crystal; space group; functional; remark; enthalpy of formation [eV atom⁻¹]
Sn2CdPb2S5; R-3m; r2SCAN meta-GGA; -; -0.6
In2AgPdNi2; Amm2; HSE06 hybrid DFT; doubtful: it includes the strain energy of another functional's geometry; -0.1
Ga5Fe10Si; Immm; DFT (PBEsol); -; -0.2
CdPb4Se5; I4/mmm; PET-OMat-S (machine-learned potential); -; -0.5
Mo3SnS6Te2; P3m1; rev-vdW-DF2; -; -0.5
BAl4N2P3; I-4m2; rev-vdW-DF2; doubtful: it includes the strain energy of another functional's geometry; -0.7
TaSe5; Cmcm; r²SCAN+D3(BJ); -; -0.4
Al4Ni2Fe; I4/mmm; DFT (PBEsol); -; -0.5